Calculated properties

With r²SCAN+rVV10 on rescaled r²SCAN geometries, we obtain for the V_Ti–Cl complex in TiSi2 (Fddd) (4 Ti and 6 Si neighbouring Cl, after migration of one Si from its own sublattice to that of Ti, energy to create the vacancy included, Cl supplied by Cl2 gas, Ti removed to a pure Ti reservoir) (remark: not checked against measurements) a solution energy E_sol excluding zero-point energy of 4.81 eV and a solution energy including r2SCAN zero-point energy of 4.84 eV. Calculations on Nb–O bond cleavage in NbO(OH)2-ONbO(OH)2 (a cluster model of Nb2O5) by OH⁻ in aqueous solution (hydrolytic pathway, 1 M etchant, 3 added explicit waters) with ωB97M-V/SMD//B3LYP-D4 (remark: this method missed its lab check; the metal has fewer neighbors than in many solids, so may react far more easily than its film; the metal may hold too few waters; ωB97M-V's barriers on metals are below measured ones; forms with a further bridge, which can be much lower, were left out) yield a gas-phase ΔE_el part of the activation Gibbs energy at 25 °C of 26.1 kJ mol⁻¹, a continuum solvation contribution to ΔG‡ at 25 °C of 35.3 kJ mol⁻¹, a ZPE contribution to ΔG‡ at 25 °C of -0.2 kJ mol⁻¹, a ΔH_therm contribution to ΔG‡(25 °C) of -3.3 kJ mol⁻¹ and an entropic contribution (−TΔS‡) to the Gibbs free energy of activation at 25 °C of 4.2 kJ mol⁻¹. Calculations on OH at the CH3-terminated Si(111) surface, one CH3 per topmost Si (undissociated, 0.87 molecules/nm²) with rev-vdW-DF2//r²SCAN+rVV10 (remark: not checked against measurements; a bond of the surface opens) yield an adsorption energy E_ads (negative = exothermic) of -1.57 eV. With HSE06-D3(BJ)//r²SCAN+rVV10, we obtain for the reaction C2H3O2* + H2O → AcOH + OH* at a full inhibitor layer of acetic acid (bound by AcOH + OH* → C2H3O2* + H2O; 3.4 per nm²) on amorphous WO3 with 4.1 OH/nm² (model of the native oxide on W) (surface cell area 1.46 nm²) (remark: r2SCAN+rVV10 missed its lab check on layers' densities and losses; a higher saddle may lie on the way; one patch of a glass that a learned potential made; other bonds change too) an E_a from the adsorbed state of 1.88 eV. Calculations on a pair made of a substitutional nitrogen impurity at the carbon site and a substitutional fluorine impurity at the carbon site in 4H-SiC (4H polytype, charge +1, spin 1/2, on the hexagonal site of C and the quasi-cubic site of C, about C1 symmetry, nucleus: Si with 3 C at 1.87 to 1.98 Å, 3.21 Å from the atom with the most spin) with PBEsol on HSE06 geometries (remark: this charge is never the stable one) yield a local spin population from Voronoi analysis of 0.100 electrons. With r²SCAN + T-matrix and Boltzmann transport, we obtain for Al on C's site in C (Fd-3m) (charge -1, no free-carrier scattering, 1e20 defects/cm³) (remark: this method missed its lab check on dopants that give free carriers) a lattice thermal conductivity at 300 K with defect scattering from the mass difference only of 1090 W/m·K and a lattice thermal conductivity at 300 K with defect scattering from force-constant changes only of 943 W/m·K. Calculations on the reaction N-Hf(NEtMe)3* + NH3 + NH3 → N-Hf(NH2)(NEtMe)2* + HNEtMe + NH3 (co-reactant's ligand exchange; following N-H* + Hf(NEtMe)4 → N-Hf(NEtMe)3* + HNEtMe; the grafted Hf is bonded to one NH and one NH2 of the surface) on β-Si3N4(0001) bearing 6.0 NH2 groups and 6.0 NH groups per nm² (1.50 nm² supercell) with rev-vdW-DF2//r²SCAN+rVV10 (remark: r2SCAN+rVV10 missed its lab check on barriers) yield an activation barrier from the adsorbed state of 0.92 eV, an apparent activation energy (TS relative to the separated reactants) of 0.10 eV, a reverse barrier from the adsorbed products of 0.49 eV and an overall energy barrier including desorption (largest rise from any state to a later one) of 1.04 eV. With PBE0-D3(BJ), we obtain for gaseous BiMe2(NCO) a distance from the central Bi to the ligand C atom of 2.235 Å, a distance from the central Bi to the ligand N atom of 2.156 Å, a central Bi atomic charge from intrinsic atomic orbitals of 0.96 e and a Bader charge of the central Bi atom of 1.22 e. With LDA, we obtain for rutile TiO2 with 3 Ce for Ti in 8 formula units (one quasi-random cell, stress-free, space group C2, the ideal rutile cell's axes a ≤ b) (remark: not checked against measurements; the cell is polar, so this may be a frozen ferroelectric's response; undoped rutile TiO2 comes out much too soft; includes local shifts around the defects) an ionic contribution to the polarization based on formal charges of 11.8 μC/cm2. With binary-encounter-Bethe (BEB) theory on Hartree-Fock orbitals with an ωB97M-V threshold, we obtain for gaseous GeFCl3 (name: trichlorofluorogermane) (remark: not checked against measurements) an incident electron energy at maximum ionization cross section of 78 eV. Calculations on polar orthorhombic (Pca21) Hf0.5Zr0.5O2 with Ga on 6.25% of the cation sites and compensating vacancies on 1.56% of the O sites (σ = 0, one Hf15Zr15Ga2O63 SQS supercell, coherent polarization reversal with polar/spacer layer exchange) with r²SCAN+rVV10 (remark: this method missed its lab check; real films switch at far lower fields) yield an ideal coercive field from the steepest point of the switching energy profile, forward of 8.9 MV/cm and an E_c,int from the path's maximum slope, backward direction of 6.6 MV/cm. Calculations on the 13 O atoms (those within 4 Å of the defect) at an O vacancy (charge +2; the missing O was bonded to 1 In and 3 Zn; nearest metals Zn at 1.9 Å, Zn at 2.1 Å, In at 2.6 Å, Zn at 2.9 Å and Ga at 3.3 Å) in amorphous phase of InGaZnO4 (270 K/ps quench) with r²SCAN (remark: not checked against measurements; a learned potential made the glass; includes a lasting rearrangement of the glass; without the cell's charged background, about 0.2 eV higher per unit of positive charge) yield a mean O 1s ΔBE (initial state, same atoms, defective minus defect-free) of -0.13 eV. Calculations on a substitutional chromium impurity at the indium site in bixbyite In2O3 (Ia-3) (0 charge state, spin-3/2, at the In site with 6 O neighbors at an average distance of 2.18 Å, near-S6 symmetry) with r²SCAN on HSE06 geometries yield a total spin population on the Cr atoms of 2.87 electrons, a total spin population on the In atoms of 0.05 electrons and a total spin population on the O atoms of 0.08 electrons. Calculations on an O atom (bonded to 1 In, 1 Ga and 2 Zn; 3.80 Å from the defect) at interstitial H (charge +1; as a hydroxyl; nearest metals Zn at 2.3 Å, Ga at 2.4 Å, Ga at 2.7 Å, Zn at 2.9 Å and Zn at 3.1 Å) in amorphous indium gallium zinc oxide with an atomic ratio of In:Ga:Zn = 1:1:2 with HSE06 on r²SCAN geometries (remark: such values missed their lab check; a learned potential made the glass; includes a lasting rearrangement of the glass) yield a ¹⁷O quadrupolar coupling constant C_Q of -2.52 MHz. Calculations on the gas-phase reaction Al(acac)(CH3)2 → Al(CH3C(O)CHC(CH2)O)(CH3) + CH4 (acac: acetylacetonate) with transition-state theory on PBE0-D3(BJ) with Lindemann falloff (remark: the same calculation in ωB97M-V missed its lab check on main-group rates) yield a log10 of the rate coefficient in s⁻¹ at 300 °C with N2 as bath gas at 100 Pa of -7.1. With r²SCAN, we obtain for the titanium interstitial in wurtzite ZnO (remark: this charge state isn't settled) a Bader charge of the Ti atom in charge state +4 of 2.22 e.